Calculated properties

- amorphous In2O3, O atom (bonded to 4 In; 2.91 Å from the defect) at interstitial H (charge +1; as a hydroxyl; nearest metals In at 2.5 Å, In at 2.6 Å, In at 2.7 Å, In at 2.8 Å and In at 3.0 Å): LAK on r2SCAN geometries (remark: such values missed their lab check; a learned potential made the glass) ¹⁷O quadrupolar coupling constant C_Q -1.88 MHz
- am-InGaZnO4, O atom (bonded to 2 In and 1 Ga; 3.72 Å from the defect) at an O vacancy holding one H (charge +1; as H on metal; the missing O was bonded to 1 In, 1 Ga and 2 Zn; nearest metals Ga at 1.9 Å, In at 2.3 Å, Zn at 2.6 Å, Zn at 3.1 Å and In at 3.6 Å): LAK on r2SCAN geometries (remark: such values missed their lab check; a learned potential made the glass; includes a lasting rearrangement of the glass) ¹⁷O quadrupolar coupling constant C_Q 5.02 MHz
- amorphous oxide with a metal composition of In:Ga:Zn = 10:1:1, O atom (bonded to 3 In; to 4 In without the defect; 1.78 Å from the defect) at an O vacancy (charge +2; the missing O was bonded to 3 In; nearest metals In at 1.9 Å, In at 2.2 Å, In at 2.6 Å, In at 3.5 Å and In at 3.7 Å): LAK on r2SCAN geometries (remark: such values missed their lab check; a learned potential made the glass; the structure isn't a minimum in HSE06; includes a lasting rearrangement of the glass) ¹⁷O quadrupolar coupling constant C_Q 4.09 MHz
- amorphous oxide with a metal composition of In:Ga:Zn = 2:2:1, O atom (bonded to 1 In and 2 Ga at 1.85 to 2.15 Å), melt-quench model no. 6, without defects: HSE06 on r2SCAN geometries (remark: such values missed their lab check; a learned potential made the glass) ¹⁷O quadrupolar coupling constant C_Q 5.21 MHz
- amorphous In-Ga-Zn oxide (In:Ga:Zn = 2:1:1), O atom (bonded to 1 In, 1 Ga and 1 Zn; 3.33 Å from the defect) at an O vacancy (charge 0; the missing O was bonded to 2 In and 1 Ga; nearest metals In at 1.6 Å, In at 1.8 Å, In at 2.7 Å, Ga at 2.8 Å and Ga at 3.4 Å): HSE06 on r2SCAN geometries (remark: such values missed their lab check; a learned potential made the glass) ¹⁷O quadrupolar coupling constant C_Q 5.94 MHz
- a-InZnO (In:Zn = 1:1), O atom (bonded to 1 In and 4 Zn; 4.00 Å from the defect) at an O vacancy holding one H (charge +1; as H on metal; the missing O was bonded to 1 In and 3 Zn; nearest metals Zn at 1.9 Å, Zn at 2.0 Å, Zn at 2.2 Å, In at 2.4 Å and Zn at 3.0 Å): r²SCAN (remark: such values missed their lab check; a learned potential made the glass) ¹⁷O quadrupolar coupling constant C_Q 2.79 MHz, η (EFG) 0.20
- amorphous oxide with a metal composition of In:Ga:Zn = 1:1:2, O atom (bonded to 1 In and 2 Ga; 3.28 Å from the defect) at interstitial H (charge -1; as H on metal; nearest metals Ga at 1.6 Å, Zn at 2.1 Å, Zn at 3.0 Å, In at 3.2 Å and Zn at 3.3 Å): r²SCAN (remark: such values missed their lab check; a learned potential made the glass; usually not the lowest form at this charge; includes a lasting rearrangement of the glass) ¹⁷O quadrupolar coupling constant C_Q 5.15 MHz, η (EFG) 0.15
- amorphous oxide with a metal composition of In:Ga:Zn = 2:1:3, O atom (bonded to 4 In; 3.26 Å from the defect) at interstitial H (charge -1; as H on metal; nearest metals Zn at 1.7 Å, In at 2.0 Å, Zn at 3.0 Å, In at 3.0 Å and Zn at 3.5 Å): HSE06 on r2SCAN geometries (remark: such values missed their lab check; a learned potential made the glass; usually not the lowest form at this charge; the sign means little, as η is near 1) ¹⁷O quadrupolar coupling constant C_Q 1.56 MHz
- amorphous oxide with a metal composition of In:Ga:Zn = 1:3:2, O atom (bonded to 2 Ga and 1 Zn at 1.83 to 1.99 Å) (the lower in coupling of 2 such), melt-quench model no. 4, without defects: r²SCAN (remark: such values missed their lab check; a learned potential made the glass) ¹⁷O quadrupolar coupling constant C_Q 2.96 MHz, η (EFG) 0.85
- a-GaZnO (Ga:Zn = 1:1), O atom (bonded to 2 Ga and 2 Zn; 3.84 Å from the defect) at interstitial H (charge +1; as a hydroxyl; nearest metals Ga at 2.2 Å, Zn at 2.4 Å, Zn at 2.5 Å, Zn at 2.6 Å and Ga at 2.7 Å): LAK on r2SCAN geometries (remark: such values missed their lab check; a learned potential made the glass) ¹⁷O quadrupolar coupling constant C_Q 2.08 MHz
- amorphous oxide with a metal composition of In:Ga:Zn = 3:1:2, O atom (bonded to 1 In, 1 Ga and 2 Zn at 1.86 to 2.21 Å), melt-quench model no. 2, without defects: HSE06 on r2SCAN geometries (remark: such values missed their lab check; a learned potential made the glass) ¹⁷O quadrupolar coupling constant C_Q -3.22 MHz
- amorphous Ga2O3, O atom (bonded to 3 Ga at 1.88 to 1.90 Å) (the highest in coupling of 3 such), defect-free, quenched sample 1: LAK on r2SCAN geometries (remark: such values missed their lab check; a learned potential made the glass) ¹⁷O quadrupolar coupling constant C_Q 5.79 MHz
- amorphous oxide with a metal composition of In:Ga:Zn = 2:1:2, O atom (bonded to 1 In, 1 Ga and 1 Zn; 3.10 Å from the defect) at an O vacancy (charge 0; the missing O was bonded to 1 In, 1 Ga and 2 Zn; nearest metals Zn at 1.5 Å, Ga at 1.7 Å, In at 1.9 Å, Zn at 2.6 Å and Zn at 3.6 Å): LAK on r2SCAN geometries (remark: such values missed their lab check; a learned potential made the glass) ¹⁷O quadrupolar coupling constant C_Q 3.52 MHz
- a-InGaO (In:Ga = 1:1), O atom (bonded to 1 In and 2 Ga; 3.17 Å from the defect) at an O vacancy (charge +2; the missing O was bonded to 2 In and 1 Ga; nearest metals In at 2.1 Å, Ga at 2.5 Å, In at 2.6 Å, In at 3.2 Å and In at 3.3 Å): r²SCAN (remark: such values missed their lab check; a learned potential made the glass; includes a lasting rearrangement of the glass) ¹⁷O quadrupolar coupling constant C_Q 5.66 MHz, η (EFG) 0.30
- a-InZnO (In:Zn = 5:1), O atom (bonded to 4 In; 2.79 Å from the defect) at interstitial H (charge -1; as H on metal; nearest metals In at 1.9 Å, In at 2.0 Å, In at 2.2 Å, In at 3.2 Å and Zn at 3.3 Å): LAK on r2SCAN geometries (remark: such values missed their lab check; a learned potential made the glass; usually not the lowest form at this charge) ¹⁷O quadrupolar coupling constant C_Q 2.03 MHz
- amorphous Ga-Zn oxide (Ga:Zn = 1:2), O atom (bonded to 2 Ga and 2 Zn; 2.68 Å from the defect) at interstitial H (charge -1; as H on metal; nearest metals Zn at 1.6 Å, Zn at 1.8 Å, Ga at 2.8 Å, Ga at 2.9 Å and Ga at 3.1 Å): HSE06 on r2SCAN geometries (remark: such values missed their lab check; a learned potential made the glass; usually not the lowest form at this charge) ¹⁷O quadrupolar coupling constant C_Q 2.71 MHz
- a-InGaO (In:Ga = 1:2), O atom (bonded to 1 In and 3 Ga; 2.43 Å from the defect) at an O vacancy holding one H (charge -1; as H on metal; the missing O was bonded to 2 In and 2 Ga; nearest metals Ga at 1.9 Å, Ga at 2.4 Å, In at 2.5 Å, In at 2.6 Å and In at 2.7 Å): HSE06 on r2SCAN geometries (remark: such values missed their lab check; a learned potential made the glass; metals trap two of the electrons, and in HSE06 such forms are almost never as stable as charge +1) ¹⁷O quadrupolar coupling constant C_Q 2.89 MHz
- a-InGaO (In:Ga = 3:1), O atom (bonded to 2 In and 1 Ga; 3.48 Å from the defect) at an O vacancy (charge 0; the missing O was bonded to 4 In; nearest metals In at 1.9 Å, In at 2.1 Å, In at 2.3 Å, In at 3.0 Å and Ga at 3.2 Å): LAK on r2SCAN geometries (remark: such values missed their lab check; a learned potential made the glass; it may ionize in a larger cell) ¹⁷O quadrupolar coupling constant C_Q -3.86 MHz
- amorphous In-Zn oxide (In:Zn = 2:1), O atom (bonded to 2 In and 1 Zn; to 2 In and 2 Zn without the defect; 2.07 Å from the defect) at interstitial H (charge +1; as a hydroxyl; nearest metals In at 2.6 Å, In at 2.6 Å, Zn at 2.7 Å, Zn at 2.8 Å and Zn at 3.0 Å): LAK on r2SCAN geometries (remark: such values missed their lab check; a learned potential made the glass; includes a lasting rearrangement of the glass) ¹⁷O quadrupolar coupling constant C_Q 2.74 MHz
- amorphous oxide with a metal composition of In:Ga:Zn = 3:2:1, O atom (bonded to 2 In and 2 Ga at 1.98 to 2.19 Å), melt-quench model no. 1, without defects: r2SCAN with semicore states (remark: such values missed their lab check; a learned potential made the glass) ¹⁷O quadrupolar coupling constant C_Q 3.24 MHz
- amorphous oxide with a metal composition of In:Ga:Zn = 4:2:3, O atom (bonded to 1 In, 1 Ga and 1 Zn at 1.89 to 2.10 Å), melt-quench model no. 5, without defects: HSE06 on r2SCAN geometries (remark: such values missed their lab check; a learned potential made the glass) ¹⁷O quadrupolar coupling constant C_Q 5.20 MHz
- amorphous In-Ga-Zn oxide (In:Ga:Zn = 1:4:1), O atom (bonded to 3 Ga at 1.81 to 1.98 Å), defect-free, quenched sample 1: HSE06 on r2SCAN geometries (remark: such values missed their lab check; a learned potential made the glass; the sign means little, as η is near 1) ¹⁷O quadrupolar coupling constant C_Q 4.29 MHz
- amorphous In-Ga-Zn oxide (In:Ga:Zn = 3:1:1), O atom (bonded to 3 In and 1 Ga; 3.96 Å from the defect) at interstitial H (charge +1; as a hydroxyl; nearest metals Ga at 2.6 Å, In at 2.6 Å, In at 2.6 Å, In at 3.0 Å and Zn at 3.2 Å): HSE06 on r2SCAN geometries (remark: such values missed their lab check; a learned potential made the glass; the sign means little, as η is near 1) ¹⁷O quadrupolar coupling constant C_Q -2.77 MHz
- a-InZnO (In:Zn = 1:3), O atom (bonded to 2 In and 2 Zn; 3.56 Å from the defect) at interstitial H (charge +1; as a hydroxyl; nearest metals Zn at 2.1 Å, Zn at 2.4 Å, In at 2.6 Å, In at 2.7 Å and Zn at 2.7 Å): HSE06 on r2SCAN geometries (remark: such values missed their lab check; a learned potential made the glass; includes a lasting rearrangement of the glass) ¹⁷O quadrupolar coupling constant C_Q 3.26 MHz
- amorphous oxide with a metal composition of In:Ga:Zn = 4:1:1, O atom (bonded to 2 In and 1 Ga; to 2 In, 1 Ga and 1 Zn without the defect; 2.84 Å from the defect) at an O vacancy holding one H (charge +1; as H on metal; the missing O was bonded to 1 In and 2 Ga; nearest metals Ga at 1.8 Å, In at 2.3 Å, Ga at 2.7 Å, In at 3.6 Å and In at 3.6 Å): r²SCAN (remark: such values missed their lab check; a learned potential made the glass) ¹⁷O quadrupolar coupling constant C_Q 4.31 MHz, η (EFG) 0.87
- amorphous In-Ga-Zn oxide (In:Ga:Zn = 2:3:1), O atom (bonded to 1 In and 2 Ga; 2.84 Å from the defect) at interstitial H (charge -1; as H on metal; nearest metals Ga at 1.8 Å, In at 2.0 Å, Ga at 2.8 Å, Ga at 3.0 Å and Ga at 3.2 Å): r²SCAN (remark: such values missed their lab check; a learned potential made the glass; usually not the lowest form at this charge) ¹⁷O quadrupolar coupling constant C_Q 4.64 MHz, η (EFG) 0.29